## TaSn₂PtSe₈ in Pm, atomically thin sheet, 1L nanosheet
r2SCAN+D3(BJ) results
formation enthalpy: -0.43 eV atom⁻¹

## Sc₃RhCo₂ in P4/mmm
N12 results
remark: doubtful: it includes the strain energy of another functional's geometry
formation enthalpy: -0.55 eV atom⁻¹

## Sn₃PbSSe₂Te in I4/mmm
PBEsol results
formation enthalpy: -0.40 eV atom⁻¹

## Mg₆AuZn in I4/mmm
PBEsol results
formation enthalpy: -0.17 eV atom⁻¹

## Pt₂PdSe₆ in P3̄1m
PET-OMAD-S (machine-learned potential) results
remark: doubtful: it includes the strain energy of another functional's geometry
formation enthalpy: -0.38 eV atom⁻¹

## Fe₃Co₆Ni₂Pd₄ in Cm
PBEsol results
formation enthalpy: 0.09 eV atom⁻¹

## AlBiO₄ in Cmmm
PBEsol results
formation enthalpy: -1.73 eV atom⁻¹

## SrAu2AgZn2 in P-3m1
r2SCAN results
formation enthalpy: -0.45 eV atom⁻¹